With HSE06-D3//r2SCAN+rVV10, we obtain for H2O adsorbed on AlN(0001), with OH on three in four of the top Al atoms and H2O on the rest (coverage 1.00 × 10¹⁴ cm⁻², molecular state) (remark: not checked against measurements; the slab has an unscreened polarization field; the surface is metastable, as it has a lower form) an adsorption energy E_ads (negative = exothermic) of -0.79 eV.
With rev-vdW-DF2, we obtain for adsorbed Cl atom on IrAl(110) with mixed Al–Ir termination (remark: this method missed its lab check) an E_ads (negative if bound) of -3.30 eV and an E_form using HCl gas and H2 gas as references of -1.03 eV.
Calculations on B2H6 adsorbed at the hydroxylated (111) facet of bixbyite-structured Y2O3 bearing 3.1 bridging OH groups per nm² (coverage 0.52 × 10¹⁴ cm⁻², molecular state) with ωB97M-V//r2SCAN+rVV10 (remark: not checked against measurements; at best metastable, as a reacted form is lower in r2SCAN+rVV10) yield an adsorption energy E_ads (negative = exothermic) of -0.53 eV.
With HSE06-D3//r2SCAN+rVV10, we obtain for SiMe3Cl adsorbed on amorphous SiO2 with 2.1 OSiMe3 and 2.1 OH per nm² (coverage 0.69 × 10¹⁴ cm⁻², molecular state) (remark: not checked against measurements; one small patch, and a learned potential made the glass) an adsorption energy E_ads (negative = exothermic) of -0.60 eV.
With RPBE//rev-vdW-DF2, we obtain for SiH2Cl2(ads) on C54-TiSi2(111) (Si-term., 8.8 Br/nm² preadsorbed) (cell cross-section 1.36 nm^2) (remark: the same calculation in rev-vdW-DF2 missed its lab check on clean surfaces; the surface itself rearranges; the layer rearranges into a lower form than its reference; the search may have missed a lower arrangement of the layer; may include a further rebuilding of the surface; the layer is metastable) an E_ads (negative if bound) of 0.15 eV.
With CCSD(T)-corrected RPA+rSE//r2SCAN+rVV10, we obtain for AlMe3 adsorbed on β-Si3N4(0001) with 6.0 Si-H and 6.0 NH per nm² (coverage 0.67 × 10¹⁴ cm⁻², molecular state) (remark: not checked against measurements; counts from the monomer, though the vapour can be largely dimers) an adsorption energy E_ads (negative = exothermic) of -0.92 eV.
Calculations on O3 adsorbed on hydroxylated monoclinic HfO2(001), with 7.6 bridging OH per nm² (coverage 0.95 per nm², intact) with ωB97M-V//r2SCAN+rVV10 (remark: not checked against measurements) yield an adsorption energy E_ads (negative = exothermic) of -0.40 eV.
With RPBE//rev-vdW-DF2, we obtain for Al(CH3CH(CH2)CH3)F2 adsorbate on RhAl(110) with mixed Al/Rh termination (remark: the same calculation in rev-vdW-DF2 missed its lab check) an E_ads (negative if bound) of -1.00 eV and a formation energy referenced to solid Al and gas-phase CH4, HF and H2 of -0.39 eV.
With r2SCAN+rVV10, we obtain for SiMe3(OEt) adsorbed on hydroxylated α-Al2O3(0001), with 15.3 bridging OH per nm² (coverage 0.73 × 10¹⁴ cm⁻², molecular state) (remark: not checked against measurements) an adsorption energy E_ads (negative = exothermic) of -0.82 eV.
Calculations on adsorbed SF6 on a fluorinated monoclinic ZrO2 (-111) surface carrying 18.0 F atoms per nm² (coverage 0.75 × 10¹⁴ cm⁻², molecular state) with r2SCAN+rVV10 (remark: not checked against measurements; the surface is metastable, as it has a lower form) yield an adsorption energy E_ads (negative = exothermic) of -0.36 eV.
With RPBE//rev-vdW-DF2, we obtain for Sc(N(CH3)2)3 adsorbed on Sc/Si-terminated ScSi(010) (axes c < a < b) (remark: the same calculation in rev-vdW-DF2 missed its lab check; the program warned about an electronic state) an E_ads (negative if bound) of -1.70 eV and a formation energy referenced to solid Sc and gas-phase CH4, NH3 and H2 of 4.23 eV.
Calculations on MoO2Cl2 adsorbed on bare hexagonal La2O3(0001) (coverage 0.83 per nm², intact) with r2SCAN+rVV10 (remark: not checked against measurements) yield an adsorption energy E_ads (negative = exothermic) of -2.61 eV.
With rev-vdW-DF2, we obtain for BCl3 adsorbed on Mo(111) (remark: this method missed its lab check) an E_ads (negative if bound) of -2.58 eV and a formation energy E_f with respect to gaseous HCl, BH3 and H2 of -4.99 eV.
Calculations on CH2 adsorbed on bare Ir(111) (coverage 0.98 per nm², intact) with rev-vdW-DF2 (remark: the same calculation in r2SCAN+rVV10 missed its lab check; at best metastable, as a reacted form is lower in r2SCAN+rVV10) yield an adsorption energy E_ads (negative = exothermic) of -4.40 eV.
With r2SCAN+rVV10//rev-vdW-DF2, we obtain for Cl atom adsorbed on Rh(211) at a Si precoverage of 23.4 nm⁻² (cell cross-section 1.07 nm^2) (remark: the same calculation in rev-vdW-DF2 missed its lab check on clean surfaces; the surface itself rearranges; the layer rearranges into a lower form than its reference; an adsorbed state may be short-lived; the layer has a lower arrangement that the search missed; the slab's lower magnetic state isn't used) an E_ads (negative if bound) of -3.37 eV and a ΔΔE_ads vs. clean surface (positive = weaker binding) of 0.67 eV.
With r2SCAN+rVV10, we obtain for H2O adsorbate on Ge(111) with a complete Ge–H termination layer (coverage 0.80 × 10¹⁴ cm⁻², molecular state) (remark: not checked against measurements) an adsorption energy E_ads (negative = exothermic) of -0.13 eV.
With r2SCAN+rVV10//rev-vdW-DF2, we obtain for cyclo-[CH2CH2CH2CHCH] on Si-terminated CoSi2(111) (remark: the same calculation in rev-vdW-DF2 missed its lab check) an E_ads (negative if bound) of -1.06 eV and an E_form using CH4 gas and H2 gas as references of 4.36 eV.
With HSE06-D3//r2SCAN+rVV10, we obtain for a substrate-free MoS2 monolayer with sulfur vacancies on 1/16 of its top-face S sites and adsorbed C2H4 (coverage 0.72 × 10¹⁴ cm⁻², molecular state) (remark: not checked against measurements) an adsorption energy E_ads (negative = exothermic) of -0.36 eV.
With RPBE//rev-vdW-DF2, we obtain for HCN* on Si-terminated TaSi2(10-12) (remark: the same calculation in rev-vdW-DF2 missed its lab check) an E_ads (negative if bound) of -1.25 eV and a formation energy E_f with respect to gaseous CH4, NH3 and H2 of 1.95 eV.
Calculations on atomic Cl adsorbed on fluorinated wurtzite ZnO(0001), with 5.6 bridging F per nm² (surface coverage 0.92 /nm²) with rev-vdW-DF2//r2SCAN+rVV10 (remark: not checked against measurements; a self-trapped state could be lower; the gap nearly closes, so it's sensitive to the cell and method; the slab has an unscreened polarization field; a bond of the surface opens) yield an adsorption energy E_ads (negative = exothermic) of -1.94 eV and an E_ads (vs. ½ Cl2) of -0.53 eV.
Calculations on HF adsorbed at the hydroxylated (111) facet of bixbyite-structured In2O3 bearing 3.4 bridging OH groups per nm² (coverage 0.56 × 10¹⁴ cm⁻², molecular state) with RPA@PBEsol//r2SCAN+rVV10 (remark: not checked against measurements; at best metastable, as a reacted form is lower in r2SCAN+rVV10) yield an adsorption energy E_ads (negative = exothermic) of -0.76 eV.
Calculations on AlMe2(OiPr) adsorbed on bare Co(0001) (coverage 0.68 × 10¹⁴ cm⁻², molecular state) with rev-vdW-DF2 (remark: the same calculation in r2SCAN+rVV10 missed its lab check; counts from the monomer, though the vapour can be largely dimers; at best metastable, as a reacted form is lower in r2SCAN+rVV10) yield an adsorption energy E_ads (negative = exothermic) of -1.56 eV.
Calculations on HF on clean Si0.5Ge0.5(100)-p(2×2) with buckled dimers (coverage 0.82 × 10¹⁴ cm⁻², molecular state) with ωB97M-V//r2SCAN+rVV10 (remark: the same calculation in r2SCAN+rVV10 missed its lab check; one random arrangement of the alloy) yield an adsorption energy E_ads (negative = exothermic) of -0.39 eV.
With rev-vdW-DF2//r2SCAN+rVV10, we obtain for Zr(NMe2)4 adsorbed on Si(111), with one H on each top Si atom (coverage 0.87 × 10¹⁴ cm⁻², molecular state) (remark: not checked against measurements) an adsorption energy E_ads (negative = exothermic) of -0.59 eV.
With r2SCAN+rVV10 in VASP, we obtain for N2O on the bare surface of amorphous InGaZnO4 (coverage 0.86 × 10¹⁴ cm⁻², molecular state) (remark: not checked against measurements; one small patch, and a learned potential made the glass) an adsorption energy E_ads (negative = exothermic) of -0.62 eV.
With rev-vdW-DF2, we obtain for Ru(acac)2(CO)2 adsorbed on Al-terminated RuAl(100) (acac: acetylacetonate) (remark: this method missed its lab check) an E_ads (negative if bound) of -4.07 eV and a formation energy referenced to solid Ru and gas-phase CH4, H2O and H2 of 10.34 eV.
Calculations on Ru(Me-amd)2(CO)2 adsorbed on Ru(10-11) (Me-amd: N,N'-dimethylacetamidinate) with RPBE//rev-vdW-DF2 (remark: the same calculation in rev-vdW-DF2 missed its lab check; some starts fell apart, so it may be short-lived) yield an E_ads (negative if bound) of -1.30 eV and a ΔE_f (vs. Ru(s), CH4(g), NH3(g), H2O(g), H2(g)) of 13.95 eV.
Calculations on NH2 on an otherwise clean Ni(111) surface (coverage 1.20 × 10¹⁴ cm⁻², molecular state) with vdW-DF2 (remark: the same calculation in r2SCAN+rVV10 missed its lab check) yield an adsorption energy E_ads (negative = exothermic) of -2.46 eV.
Calculations on SiH2Cl2 on a TiN(111) slab whose next N layer is fully exchanged for O (coverage 1.08 × 10¹⁴ cm⁻², molecular state) with r2SCAN+rVV10 (remark: not checked against measurements; an idealized termination) yield an adsorption energy E_ads (negative = exothermic) of -0.36 eV.
Calculations on CH2CCH2 adsorbed on N-terminated ε-TaN(10-11) with rev-vdW-DF2 (remark: this method missed its lab check) yield an E_ads (negative if bound) of -3.44 eV and an E_form using CH4 gas and H2 gas as references of 1.26 eV.
With optB88-vdW//rev-vdW-DF2, we obtain for NiI2 adsorbed on Ni/Si-terminated NiSi(111) (remark: the same calculation in rev-vdW-DF2 missed its lab check; some starts fell apart, so it may be short-lived) an E_ads (negative if bound) of -4.19 eV and an E_f [reference phases: Ni(s), HI(g), H2(g)] of -3.46 eV.
With HSE06-D3//r2SCAN+rVV10, we obtain for HCl adsorbed on the hydroxylated anatase TiO2 (001) surface (4.7 terminal OH nm⁻²) (coverage 0.78 × 10¹⁴ cm⁻², molecular state) (remark: not checked against measurements; the real surface's reconstruction is left out) an adsorption energy E_ads (negative = exothermic) of -0.54 eV.